DFT results

r²SCAN+rVV10 gives a C atom (in a molecule with no bond to the surface; bonded to H and 2 C; one of 2 alike) of intact adsorbed pyrrole on α-cristobalite SiO2(101) surface with 4.9 single silanol groups per nm² (coverage 0.61 per nm²) a C–H bond length of 1.08 Å, a minimum C–C bond length of 1.38 Å, a largest bonded C–C distance of 1.42 Å and a vertical distance above the highest heavy atom of the adsorbate-free surface of 2.8 Å.